Computed values

| crystal | symmetry | system | method | remark | result |
|---|---|---|---|---|---|
| an isolated pair of neutral H and Cu atoms | - | lowest electronic state found, relative to the separate atoms | scalar-relativistic r2SCAN | not checked against measurements | interatomic potential at 1.2 Å -2.299 eV |
| a-In–Ga–Zn–O with cation ratio In:Ga:Zn = 3:2:1 | - | O atom (bonded to 3 Ga at 1.88 to 1.93 Å), sample 1, generated by quenching, no defect introduced | LAK on r2SCAN geometries | such values missed their lab check; a learned potential made the glass | oxygen-17 quadrupolar coupling C_Q 5.12 MHz |
| HfZrO4 | Pc | Ti on Hf's site, polar orthorhombic phase, Hf and Zr in alternate (001) planes, charge -2, spin 1, about C1 symmetry, nucleus: Hf with 7 O at 2.06 to 2.23 Å, 3.46 Å from the atom with the most spin | HSE06 hybrid DFT | hardly checked against measurements for such a metal; the isotropic part lacks core polarization | hafnium-177 hyperfine interaction tensor eigenvalue closest to zero 3.66 MHz; intermediate-magnitude principal value of the ¹⁷⁷Hf hyperfine tensor 4.05 MHz; ¹⁷⁷Hf A-tensor eigenvalue of largest magnitude 4.15 MHz |
| fivefold site of GaF$_{3}$(01$\bar{1}$2) | - | reaction GaI2* + F* + HI(g) → GaI3* + HF(g) at a top Ga atom (originally bonded to 5 F), 2.01 nm² supercell | RPBE//r2SCAN+rVV10 | not checked against measurements; a state may be metastable | reaction energy of ligand uptake -0.43 eV |
| the gas-phase dissociation Hf(iPr)Cl3⁺ → HfCl3 + iPr⁺ | - | - | ωB97M-V//ωB97X-D3(BJ) | not checked against measurements | ΔE of dissociation at 0 K 1.70 eV |
| amorphous Ga-Zn oxide (Ga:Zn = 1:1) | - | O atom (bonded to 2 Ga and 1 Zn; 3.45 Å from the defect) at an O vacancy holding two H (charge 0; as two H on metals; the missing O was bonded to 2 Ga and 1 Zn; nearest metals Ga at 1.8 Å, Zn at 1.9 Å, Ga at 2.2 Å, Zn at 3.2 Å and Ga at 3.2 Å) | HSE06 on r2SCAN geometries | such values missed their lab check; a learned potential made the glass | oxygen-17 quadrupolar coupling C_Q 6.19 MHz |
| lanthanum interstitial in amorphous Ga$_{2}$O$_{3}$ | - | total cell charge +1, mean over cells of the lowest-energy site | r2SCAN meta-GGA | this method missed its lab check; a learned potential made the glass | d$_{NN}$ of La 2.29 Å |
| gaseous silanol (SiH3(OH)) | - | Si atom (bonded to 3 H and O), isolated-molecule calculation | RPBE ΔSCF on r2SCAN+rVV10 geometries | - | Si 2p3/2 binding energy (referenced to the vacuum level, calibrated to one measured line) 107.59 eV; Si 2p3/2 binding energy shift relative to Si bonded to 4 H in gas-phase SiH$_{4}$ 0.48 eV |
| the reaction AlCpCl* → AlCl* + (Cp)* on Al-terminated Al3Ti(110) | - | - | optB88-vdW//rev-vdW-DF2 | this method puts whole depositions too far uphill | energy change of the surface reaction, each species adsorbed on its own 0.39 eV |
| the reactant complex of the gas-phase ligand exchange SiH3N(CH3)2 + Al(CH3)3 → SiH3CH3 + Al(N(CH3)2)(CH3)2 | - | singlet | ωB97X-D3(BJ) | - | distance between the Si and N atoms whose bond is broken in the reaction 1.78 Å; Si-N Mayer bond order (bond broken by the reaction) 0.89; distance between the Al and C atoms whose bond is broken in the reaction 1.98 Å; Al-C Mayer bond order (bond broken by the reaction) 1.03; r_Si–C (bond formed during the reaction) 3.30 Å; Si-C MBO (bond formed on reaction) 0.04 |
| Pca2₁ Hf$_{0.5}$Zr$_{0.5}$O$_{2}$ | - | (001) film, equibiaxial strain -3%, one SQS realization, cell contents Hf$_{16}$Zr$_{16}$O$_{64}$ | r2SCAN+rVV10 | not checked against measurements | mean static dielectric constant at fixed strain 20.8; out-of-plane static dielectric constant at fixed strain 22.8; average high-frequency dielectric constant ε$_{∞}$ 4.92; ε$_{11}$^S (static, a = long axis) 18.2; κ along b (static, fixed strain) 21.5; low-frequency dielectric constant along [001], the polar axis, at constant strain 22.8 |
| bare bixbyite In2O3(111) | - | reaction InCl3(THF)* + THF(g) → InCl3(THF)2* at a top In atom (originally bonded to 5 O), 1.78 nm² cell | RPBE//r2SCAN+rVV10 | not checked against measurements; a state may be metastable | reaction energy of ligand uptake 0.76 eV |